DFT results

When WSi₂C₃ in No. 44 ([001] axis strained uniaxially by +0.75%) is calculated with PET-OMat-S (machine-learned potential) (remark: without LO-TO splitting), the top optical phonon is 738 cm-1. We ran DFT (PBEsol) on AlNbO4 in F-43m (remark: without LO-TO splitting) and found that its top optical phonon is 1024 cm-1. When AlTe in Fm-3m is calculated with rVV10 (remark: without LO-TO splitting), the top optical phonon is 106 cm-1. We ran BEEF-vdW on FeZrBa₂O₆ in No. 225 (remark: without LO-TO splitting) and found that its top optical phonon is 679 cm-1. We ran PET-OMat-S (machine-learned potential) on Sn₄SSeTe₂ in No. 160 ((11-20) biaxial strain, ε = +1.2%) (remark: without LO-TO splitting) and found that its top optical phonon is 191 cm-1. We ran DFT (PBEsol) on Au2ZnSiSe2S2 in C2 (remark: without LO-TO splitting) and found that its top optical phonon is 464 cm-1. When Bi₄CdSb₄Se in No. 160 (using the CdIn₄Sb₄Se cell parameters) is calculated with SevenNet-l3i5 (machine-learned potential) (remark: without LO-TO splitting), the top optical phonon is 139 cm-1. When Cd₅MgS₄Se₂ in No. 8 is calculated with DFT (PBEsol) (remark: without LO-TO splitting), the top optical phonon is 329 cm-1.